Calculated properties

Calculations on a-In-Ga-Zn-O (In:Ga:Zn = 1:3:6) containing an Cl_i defect (site-averaged) with HSE06 (relaxed in HSE06) + transition-state theory with r2SCAN prefactors (remark: a learned potential made the glass; not checked against measurements; a lower hop is often missed; one hop doesn't show how mobile it is) yield a log₁₀(k/s⁻¹) for the lowest-barrier Cl hop to another site, q = -1, 100 °C of -5.4, a log₁₀(k/s⁻¹) for the lowest-barrier Cl hop to another site, q = -1, 250 °C of -0.2 and a log₁₀(k/s⁻¹) for the lowest-barrier Cl hop to another site, q = -1, 400 °C of 2.7.
With HSE06 (relaxed in HSE06) + transition-state theory with r2SCAN prefactors, we obtain for the F dopant at the O site of amorphous Ga-Zn-O with cation ratio Ga:Zn = 5:1 (site-averaged) (remark: a learned potential made the glass; not checked against measurements; a lower hop is often missed; one hop doesn't show how mobile it is) a log₁₀(k/s⁻¹) for the lowest-barrier F hop to another site, q = +1, 100 °C of -4.1, a log₁₀(k/s⁻¹) for the lowest-barrier F hop to another site, q = +1, 250 °C of 0.8 and a log₁₀(k/s⁻¹) for the lowest-barrier F hop to another site, q = +1, 400 °C of 3.6.
With HISS + transition-state theory with r2SCAN prefactors, we obtain for interstitial H in non-crystalline In-Al oxide of metal ratio In:Al = 2:1 (site-averaged) (remark: a learned potential made the glass; not checked against measurements; in r2SCAN it would probably ionise first at some sites) a lg(k/s⁻¹) for the lowest-barrier H jump from metal to metal at 100 °C in charge state -1 of 0.8, a lg(k/s⁻¹) for the lowest-barrier H jump from metal to metal at 250 °C in charge state -1 of 4.3 and a lg(k/s⁻¹) for the lowest-barrier H jump from metal to metal at 400 °C in charge state -1 of 6.3.
Calculations on the fluorine-on-oxygen substitutional defect in amorphous indium-gallium-zinc oxide (In:Ga:Zn molar ratio of 3:1:2) (site-averaged) with DD-PBE0 + transition-state theory with r2SCAN prefactors (remark: a learned potential made the glass; not checked against measurements; a lower hop is often missed; one hop doesn't show how mobile it is) yield a log₁₀(k/s⁻¹) for the lowest-barrier F hop to another site, q = +1, 100 °C of -3.5, a log₁₀(k/s⁻¹) for the lowest-barrier F hop to another site, q = +1, 250 °C of 1.0 and a log₁₀(k/s⁻¹) for the lowest-barrier F hop to another site, q = +1, 400 °C of 3.6.